DFT results

Calculations on a Be substitutional (BeC) in diamond (carbon) (charge +1, spin 3/2, about Td symmetry, nucleus: C with 4 C at 1.53 to 1.54 Å, 5.05 Å from the atom with the most spin, mean of 12 alike) with r²SCAN on HSE06 geometries (remark: in a test radical the isotropic part was over 25% off the all-electron value) yield an isotropic ¹³C hyperfine coupling a of 0.66 MHz and an axial ¹³C hyperfine coupling b (A∥ = a + 2b) of 0.56 MHz.